* monoclinic MgLiCsS2 in C2/m: GGA-PBEsol electron effective mass 0.33 m_e
* rhombohedral PtKRbH2 in R3m: LDA static relative permittivity 6